KVBr6 (C2/m) was studied in r²SCAN, where its hole effective mass (harmonic mean over directions) equals 0.757 m0.

Within MACE-MPA-0 (machine-learned potential), ZrNi6Al (P4/mmm) is found to have an E_form of -0.4 eV atom⁻¹.